Calculated properties

| Crystal | System | Functional | Remark | Length of the newly formed Cl-Ga bond in the product [Å] |
|---|---|---|---|---|
| fluorinated beta-Ga2O3(010), 11.6 F/nm² | ligand transfer F* + SOCl2 → Cl* + SOFCl, which hands Cl to a top Ga atom (originally bonded to 3 F and 2 O), 1.37 nm² cell | r2SCAN+rVV10 | the surface is metastable, as it has a lower form | 2.34 |